DFT results

With PET-OMat-S (machine-learned potential), we obtain for ZrIr2Ni in P4/mmm a C44 of 145.1 GPa and a polycrystalline Poisson's ratio ν (Hill average) of 0.282.
With MACE-MPA-0 (machine-learned potential), we obtain for La₃MnGa₃Ge₂ in #189 (remark: not the ground state) a C44 of 48.66 GPa, a polycrystalline Poisson's ratio ν (Hill average) of 0.320, a polycrystalline longitudinal elastic wave velocity vl of 3.458 km s⁻¹, a transverse elastic wave velocity in the polycrystal of 1.781 km s⁻¹ and a Debye temperature from elastic constants of 209.4 K.
With MACE-MPA-0 (machine-learned potential), we obtain for Ir₃Rh₃Pt in #148 a C44 of 152.9 GPa, a polycrystalline Poisson's ratio ν (Hill average) of 0.287, a polycrystalline longitudinal elastic wave velocity vl of 5.607 km s⁻¹, a transverse elastic wave velocity in the polycrystal of 3.065 km s⁻¹ and a Debye temperature from elastic constants of 418.4 K.
With PET-OMAD-S (machine-learned potential), we obtain for Hf₆HgPb₂ in #189 (remark: doubtful: it relaxed to a cell whose proportions differ from the given one's by over 8%) a C44 of 65.79 GPa, a frequency of the highest optical mode at Γ in the computed cell of 165.7 cm⁻¹, a polycrystalline Poisson's ratio ν (Hill average) of 0.371, a polycrystalline longitudinal elastic wave velocity vl of 3.266 km s⁻¹, a transverse elastic wave velocity in the polycrystal of 1.479 km s⁻¹ and a Debye temperature from elastic constants of 177.7 K.
Calculations on CaPdAgSi₂ in #119 with PET-OMAD-S (machine-learned potential) yield a C44 of 49.04 GPa, a polycrystalline Poisson's ratio ν (Hill average) of 0.315, a polycrystalline longitudinal elastic wave velocity vl of 5.154 km s⁻¹, a transverse elastic wave velocity in the polycrystal of 2.681 km s⁻¹ and a Debye temperature from elastic constants of 342.9 K.
With DFT-PBEsol, we obtain for Li2ZnCdAs2 in P-4m2 a C44 of 41.64 GPa, a polycrystalline Poisson's ratio ν (Hill average) of 0.228, a polycrystalline longitudinal elastic wave velocity vl of 4.567 km s⁻¹, a transverse elastic wave velocity in the polycrystal of 2.712 km s⁻¹ and a Debye temperature from elastic constants of 337.7 K.
With PET-OMat-S (machine-learned potential), we obtain for MgY2Ag in P4/mmm a C44 of 32.39 GPa, a polycrystalline Poisson's ratio ν (Hill average) of 0.286, a polycrystalline longitudinal elastic wave velocity vl of 4.046 km s⁻¹, a transverse elastic wave velocity in the polycrystal of 2.214 km s⁻¹ and a Debye temperature from elastic constants of 249.4 K.
Calculations on Mg₂Y in #141 with MEAM (force field) yield a C44 of 25.16 GPa and a polycrystalline Poisson's ratio ν (Hill average) of 0.312.